Simulation summary

B1 AgBr, biaxial ε_∥ = -1%, (111) plane / DFT-r2SCAN / mean electron effective mass 0.22 electron masses [measured: unstrained AgBr (Fm-3m): electron mass 0.287 m_e (polaron)]